Calculated properties

* BaCaSb (P4/nmm), neutral barium-on-calcium antisite defect, simulation box of 24 atoms: r²SCAN average outward breathing displacement of the defect's nearest neighbours 0.076 angstrom, max. displacement of host atoms 0.174 angstrom
* ScPdAg (0 1 0) (Cmcm), d_slab = 13.7 Å: HSE06 theoretical E_gap 0.00 eV
* HfGaAl (0 0 1) (P4/nmm), d_slab = 14.0 Å: r²SCAN work function φ 4.13 eV
* Ba₃SrPt₃ (R3̄), neutral missing strontium atom, simulation box of 28 atoms: r²SCAN average outward breathing displacement of the defect's nearest neighbours 0.392 angstrom, max. displacement of host atoms 0.512 angstrom
* ZrPtSe₂Te₂ (P3̄m1): r2SCAN-L electronic density of states near the Fermi level (within about 0.4 eV) 0.312 states/eV per atom
* TaSi₂C₃ (Cmc2₁): PBEsol E_form 0.01 eV/atom
* Cs₄AuBr₃ (Cmmm), neutral missing bromine atom (site 2 of 2), simulation box of 32 atoms: HSE06 average outward breathing displacement of the defect's nearest neighbours 0.058 angstrom, max. displacement of host atoms 0.076 angstrom
* La₂AlSi (Pmc2₁), neutral missing lanthanum atom (15-fold site), vs. pure elements, 32 atoms/cell: HSE06 (remark: doubtful: it includes the strain energy of another functional's geometry) defect formation enthalpy ΔHf 3.15 eV